Ag3Cu3Sn2 (Amm2), +0.8% biaxial strain in the (001) plane by PET-OMat-S (machine-learned potential) -> volume per atom 17.2 Å^3/atom
B82 Ni2In, at 6 GPa by vdW-DF-cx (remark: doubtful: the average over energy may be far from the value at the Fermi level itself, and can even change the other way) -> D(E) averaged from about 0.2 eV below to about 0.2 eV above EF 0.664 states/eV per atom